V8MoW3Ni4 [I4/mmm] / PET-OMat-S (machine-learned potential) (remark: doubtful: the cell and its end members may not have kept one structure) / energy relative to the composition-weighted average of V2MoNi and V2WNi in their P4/mmm forms: 0.226 meV atom⁻¹